PBEsol run on Mg2BeHgS4 (R3m) finished: CBM effective mass = 0.25 m₀
TASK run on Ti3Pt3Ge2Sn (I-4m2) (remark: doubtful) finished: CBM effective mass = 0.64 m₀
r²SCAN run on Li2SiSe3 (Cc) (remark: doubtful) finished: CBM effective mass = 1.24 m₀
HSEsol run on LiAgAl2Se4 (I-4) finished: CBM effective mass = 0.20 m₀
r²SCAN run on Ba2ZrGeO6 (P4/mmm) finished: CBM effective mass = 0.33 m₀
r²SCAN run on Ca4SeTe3 (R3m) finished: CBM effective mass = 1.08 m₀
HSE06 run on ReAlSn (I4mm) finished: CBM effective mass = 0.38 m₀
r²SCAN run on Lu4S2TeSeH4 (C2/m) (remark: doubtful) finished: CBM effective mass = 0.30 m₀